First-principles data

[HSE06 hybrid DFT] ZrTaV4 (space group F-43m): formation enthalpy = 0.01 eV/atom
[r2SCAN meta-GGA] Ni2Nb (space group Immm): formation enthalpy = -0.22 eV/atom
[TM] W3Ta2Hf (space group Amm2) (remark: doubtful: it includes the strain energy of another functional's geometry): formation enthalpy = 0.03 eV/atom
[DFT-LDA] chalcopyrite ZnSiAs2 (space group I-42d): formation enthalpy = -0.17 eV/atom [observed: formation enthalpy = -92.9 kJ/mol]